Calculated properties

K2La2Hf3O10 (I4/mmm, #139), on the lattice of K2La2Ti3O10 by PBE -> hole mass (harmonic mean over directions) 1.942 m_e
cuprite (dicopper oxide), +2.4% biaxial strain in the (111) plane by revPBE+D3 (remark: without LO-TO splitting) -> highest zone-center phonon 629 cm⁻¹; vs lab value: unstrained Cu2O (Pn-3m): highest zone-centre phonon 79 meV (Γ4- (Γ15-) mode)